Simulation summary

formula  system  theory  remark  ΔE$_{b}$(N 1s) vs. N bound to 2 C and one Si in gaseous (CH3)2Si[N(CH3)2]2 [eV]
clean In$_{0.5}$Ga$_{0.5}$As(110)  N atom (bonded to 2 C and Si) of intact adsorbed SiMe2(NMe2)2, surface coverage 0.69 nm⁻²  PBEsol ΔSCF on r²SCAN+rVV10 geometries  not checked against measurements; the alloy is an ordered stand-in  -0.03